Calculated properties

Crystal, Space group, Method, Formation energy [eV per atom]
InSnTe2, "R-3m, no. 166", r2SCAN+rVV10, -0.32
NpPuO6Br2, "C2/m, no. 12", r2SCAN+U, -2.08
Mg2Rh5Si2Sb, "P4/mbm, no. 127", DFT-r2SCAN, -0.72
AgIn2Ga, "Amm2, no. 38", DFT-r2SCAN, 0.03